DFT results

* tetragonal SnPb4CGe4 in #119: DFT-HSE06 density of states within about 0.2 eV of the Fermi level 0.162 states/eV per atom
* hexagonal yttrium lithium oxide (YLiO2) in #194: DFT-HSE06 formation energy -3.01 eV/atom
* Hg2Zn3S4Te in R3m: DFT-PBEsol volume 23.1 Å³/atom
* rhombohedral TlSbF6 in #148: SevenNet-l3i5 (machine-learned potential) volume 18.1 Å³/atom
* B-type Y2O3: GLLB-SC (remark: doubtful) hole mass (harmonic mean over directions) 1.772 m_e
* triclinic C14H12N2S4 in #2: RS-DDH calculated smallest direct gap 2.079 eV
* orthorhombic Mn-Pt-Cu-Ag compound Mn4Pt2CuAg in #21, +2% biaxial strain in the (001) plane: DFT-HSE06 density of states within about 0.2 eV of the Fermi level 0.291 states/eV per atom, spin polarisation near the Fermi level -0.77 %, largest spin moment on one atom 4.322 μB
* tetragonal Ta-Ru-Ni-Pt compound Ta2Ru4NiPt in #123: DFT-HSE06 (remark: doubtful: it includes the strain energy of another functional's geometry) formation energy -0.47 eV/atom
* cubic Cr-Al compound CrAl in #221: LAK (remark: not the ground state) volume 14.3 Å³/atom
* C2I4O2Pt2 in C2/c: TASK calculated band gap 2.26 eV
* Co2Ni in P-3m1: DFT-PBEsol density of states within about 0.2 eV of the Fermi level 0.938 states/eV per atom, mean Fermi velocity 3.356 10⁵ m/s, spin polarisation near the Fermi level -66.90 %, largest spin moment on one atom 1.616 μB
* monoclinic SO3 in #14: r2SCAN+D4 onset of strong absorption (10 per μm) 7.178 eV, reflectance at 589 nm 6.658 %, refractive index at 589 nm 1.696, extinction coefficient at 589 nm 0.000, refractive index at 193 nm 2.010, extinction coefficient at 193 nm 0.001